First-principles data

Q: What does r2SCAN give for Al3CuLa in I4mm?
A: The heat of formation is -0.5 eV atom⁻¹.

Q: What does HSE06 give for CdCu2O2 in I41/amd?
A: The heat of formation is -0.6 eV atom⁻¹.

Task: estimate the r2SCAN result for Be2NiCo in Fm-3m.
Answer: heat of formation -0.4 eV atom⁻¹

Q: What does r2SCAN+rVV10 give for NaCsO in P21/c?
A: The heat of formation is -1.3 eV atom⁻¹.

Task: estimate the PBEsol result for BeCuPtIr in P4/nmm.
Answer: heat of formation -0.3 eV atom⁻¹

Q: What does r2SCAN+rVV10 give for In2ScLiCl6 in Fm-3m?
A: The heat of formation is -1.8 eV atom⁻¹.

Task: estimate the r2SCAN result for Na3NbSbO14P3 in Cc.
Answer: heat of formation -2.3 eV atom⁻¹

Q: What does HSE06 give for BaSbO3 in R-3?
A: The heat of formation is -2.0 eV atom⁻¹.

Task: estimate the r2SCAN result for RbH3ClF3 in R3.
Answer: heat of formation -1.8 eV atom⁻¹

Task: estimate the r2SCAN result for Be3Cu in P63/mmc.
Answer: heat of formation -0.1 eV atom⁻¹

Q: What does r2SCAN+rVV10 give for Na2CaTiS4 in C2?
A: The heat of formation is -1.7 eV atom⁻¹.

Task: estimate the PBEsol result for NaTi2N3 in Imm2.
Answer: heat of formation -1.3 eV atom⁻¹

Q: What does r2SCAN give for BiTl2SbS4 in Pm?
A: The heat of formation is -0.4 eV atom⁻¹.

Task: estimate the r2SCAN result for Be2CuSc in R-3m.
Answer: heat of formation -0.2 eV atom⁻¹

Q: What does r2SCAN give for MnZnCa3O6 in R-3c?
A: The heat of formation is -2.7 eV atom⁻¹.

Q: What does r2SCAN give for CuMgScP2 in P3m1?
A: The heat of formation is -1.0 eV atom⁻¹.

Task: estimate the r2SCAN+rVV10 result for 4H-stannic selenide.
Answer: heat of formation -0.4 eV atom⁻¹
Experiment gives SnSe2 (P-3m1) a formation enthalpy of -124.7 kJ/mol (298 K).

Q: What does r2SCAN+U give for ScNiO3 in R3?
A: The heat of formation is -2.4 eV atom⁻¹.

Q: What does r2SCAN give for AlNi4Nd in Cmmm?
A: The heat of formation is -0.4 eV atom⁻¹.

Task: estimate the r2SCAN result for ZnBe2Ni3 in P4/mmm.
Answer: heat of formation -0.4 eV atom⁻¹

Task: estimate the r2SCAN result for β-silver gallate.
Answer: heat of formation -1.3 eV atom⁻¹

Q: What does r2SCAN give for IrSbP in P21/c?
A: The heat of formation is -0.6 eV atom⁻¹.

Q: What does PBE0 give for TaLiOF4 in Imm2?
A: The heat of formation is -3.3 eV atom⁻¹.

Task: estimate the r2SCAN+rVV10 result for K5SbS4Cl2 in Amm2.
Answer: heat of formation -1.4 eV atom⁻¹